First-principles data

Calculations on a surface Ru atom (bonded to H, 6 Al and 4 Ru, and to Si of the adsorbate; 0.1 Å above the adsorbate-free surface's top heavy atom; one of 2 alike) beside reacted SiH3Cl (split into SiH (on Ru), 2 × H (on Ru) and Cl (on Al and Ru)) on clean (110)-oriented RuAl surface (surface concentration Γ = 1.00 nm⁻²) with RPBE ΔSCF on r²SCAN+rVV10 geometries (remark: its lab check passed, but had no case like this; other products may be lower) yield a core-level Ru 3d5/2 binding-energy shift (relative to the substrate's own line) of 0.36 eV.